## gaseous PhCF3⁺, doublet, cation of: trifluoromethylbenzene
ωB97X-D3(BJ) results
lowest Hirshfeld spin population on one C atom that bears no H: 0.00
highest Hirshfeld spin population on one C atom that bears no H: 0.04
lowest Hirshfeld spin population on one CH group: 0.04
highest Hirshfeld spin population on one CH group: 0.37